{"compound": "C on O's site near the interface of amorphous Al2O3 on amorphous InGaZn4O7", "system": "6.6 Å into the amorphous InGaZn4O7 from interface 1", "method": "DFT (r2SCAN)", "remark": "one site in one model; one charge is only metastable; the glass itself may hold the carrier; includes a wider rearrangement of the stack; the same calculation in HSE06 missed its lab check", "trap energy ET − EV for the +2/-2 transition, with respect to the a-InGaZn4O7 valence band [eV]": 1.71, "trap energy ET − EV for the +1/0 transition, with respect to the a-InGaZn4O7 valence band [eV]": 1.38, "trap energy ET − EV for the 0/-1 transition, with respect to the a-InGaZn4O7 valence band [eV]": 1.64}